Calculated properties

Q: What does r2SCAN give for monoclinic Zn<sub>2</sub>HfSnO<sub>6</sub> (P2<sub>1</sub>/c) (remark: doubtful)?
A: The hole mass (harmonic mean over directions) is 1.524 m_e.

Q: What does TASK give for trigonal In<sub>2</sub>Ga<sub>2</sub>STe<sub>3</sub> (P3m1)?
A: The theoretical band gap is 1.23 eV.